When a Cl atom (bonded to Ta) of intact adsorbed TaCl5 on bare (0001)-oriented ruthenium surface (adsorption density 0.99 nm⁻²) is calculated with r2SCAN on r2SCAN+rVV10 geometries (remark: a charge-transfer final state, so the main line may lie higher), the Bader charge on Cl in the core-hole state, including the charge of the hole is 0.02 e and the extra electrons in the adsorbate's Bader volumes with the core hole relative to the ground state (overestimate of charge transfer) is 0.86.

When a Cl atom (bonded to Al; accepting 2 H bonds from O) of intact adsorbed AlMe2Cl on α-cristobalite SiO2(101) with 4.9 single silanols per nm² (coverage 0.61 per nm²) is calculated with r2SCAN on r2SCAN+rVV10 geometries, the ground-state partial charge on Cl from Bader analysis is -0.81 e, the Bader charge on Cl in the core-hole state, including the charge of the hole is 0.01 e and the extra electrons in the adsorbate's Bader volumes with the core hole relative to the ground state (overestimate of charge transfer) is 0.10.

When a Cl atom (bonded to 3 Mo of the surface; one of 3 alike) of reacted PCl3 (split into P (on Mo) and 3 × Cl (on Mo)) on bare Mo(110) (coverage 0.89 per nm²) is calculated with r2SCAN on r2SCAN+rVV10 geometries (remark: other products may be lower), the ground-state partial charge on Cl from Bader analysis is -0.62 e, the Bader charge on Cl in the core-hole state, including the charge of the hole is -0.10 e, the extra electrons in the adsorbate's Bader volumes with the core hole relative to the ground state (overestimate of charge transfer) is 0.56 and the max–min spread in initial-state Cl 2p3/2 chemical shifts among like atoms is 0.06 eV.

When a Cl atom (bonded to Zr, and to 2 Hf of the surface) of intact adsorbed ZrCl4 on bare monoclinic HfO2(-111) (coverage 0.76 per nm²) is calculated with r2SCAN on r2SCAN+rVV10 geometries (remark: partly dissociated, with a bond stretched by over 18%), the ground-state partial charge on Cl from Bader analysis is -0.73 e, the Bader charge on Cl in the core-hole state, including the charge of the hole is 0.00 e and the extra electrons in the adsorbate's Bader volumes with the core hole relative to the ground state (overestimate of charge transfer) is 0.20.

When a Cl atom (in Cl3Ti; bonded to Ti; Cl-Ti 2.17 Å) of reacted TiCl4 (split into Cl3Ti (on Al and O) and Cl (on Al)) on clean surface of Al2O3 in the amorphous phase (adsorption density 0.90 nm⁻²) is calculated with r2SCAN on r2SCAN+rVV10 geometries (remark: one small patch, and a learned potential made the glass; other products may be lower), the ground-state partial charge on Cl from Bader analysis is -0.48 e, the Bader charge on Cl in the core-hole state, including the charge of the hole is 0.14 e and the extra electrons in the adsorbate's Bader volumes with the core hole relative to the ground state (overestimate of charge transfer) is 0.24.